When AuBa2LuO6 (Fm-3m) is calculated with HSE06+BSE (remark: doubtful), the binding energy of the first direct exciton is 0.883 eV.
When B4Ta3Zr (Pmm2) is calculated with PBEsol, the bulk resistivity at room temperature is 14.7 μΩ-cm.
When Br2Cs2I4InSc (P-1) is calculated with LC-ωPBE, the calculated direct band gap is 7.478 eV.
When IrO4Ru (Cmmm) is calculated with r²SCAN, the V/N is 10.5 Å^3/atom.